Calculated properties

SnHgSr [P6₃mc], at the r2SCAN equilibrium geometry | r²SCAN (remark: its Fermi surface is small, so slight doping could change this greatly) | average Fermi velocity: 6.44 ×10⁵ m/s
YIr3B2 [P6/mmm], r2SCAN structure | LAK | average Fermi velocity: 6.05 ×10⁵ m/s
InLi₂ [Cmcm], r2SCAN cell and atomic positions, with b > a > c | r²SCAN | average Fermi velocity: 9.47 ×10⁵ m/s
AlHf₃N [Cmcm], after r2SCAN structural relaxation, unit cell with a < c < b | LAK | average Fermi velocity: 5.09 ×10⁵ m/s
delta′-LiAl₃, at the r2SCAN equilibrium geometry | r²SCAN | average Fermi velocity: 13.0 ×10⁵ m/s
LuB12 [Fm-3m], r2SCAN structure | HSE | average Fermi velocity: 12.3 ×10⁵ m/s
alpha-CaGe₂, at the r2SCAN equilibrium geometry | r²SCAN | average Fermi velocity: 5.12 ×10⁵ m/s
GaCuZr [P6₃/mmc], at the r2SCAN equilibrium geometry | GGA-PBEsol (remark: the lattice has imaginary phonons at 295 K in one or more functionals) | average Fermi velocity: 4.02 ×10⁵ m/s
PtBi2 [Pbca], r2SCAN structure, axes a < b < c | LAK (remark: without dispersion, so weakly bound layers or chains may lie too far apart) | average Fermi velocity: 5.50 ×10⁵ m/s
Al₉Co₂Sr [P6/mmm], at the r2SCAN equilibrium geometry | GGA-PBEsol | average Fermi velocity: 7.29 ×10⁵ m/s
In₃MgSr [I4̄m2], at the r2SCAN equilibrium geometry | HSE | average Fermi velocity: 10.3 ×10⁵ m/s
MnP-type IrSi [Pnma], structure optimized with r2SCAN, axes chosen so that c > a > b | HSE (remark: the lattice has imaginary phonons at 295 K in one or more functionals) | average Fermi velocity: 6.28 ×10⁵ m/s